Calculated properties

Task: estimate the r²SCAN result for W3Al (Pm-3n).
Answer: mean atomic volume 15.4 A^3/atom

Q: What does r²SCAN give for RbTlAs2O6 (C2/c)?
A: The mean atomic volume is 17.8 A^3/atom.

Task: estimate the r²SCAN result for LaZn2Si2 (I4/mmm).
Answer: mean atomic volume 18.6 A^3/atom

Q: What does r²SCAN give for TlPbAlF6 (Imma)?
A: The mean atomic volume is 16.1 A^3/atom.

Task: estimate the r²SCAN result for RhPt (I41/amd).
Answer: mean atomic volume 14.5 A^3/atom

Q: What does r²SCAN give for La4CoGa12 (Im-3m)?
A: The mean atomic volume is 20.4 A^3/atom.

Task: estimate the r²SCAN result for K2TiOs3O12 (C2).
Answer: mean atomic volume 14.4 A^3/atom

Task: estimate the r²SCAN result for PbCrPa2O8 (Cmmm).
Answer: mean atomic volume 14.2 A^3/atom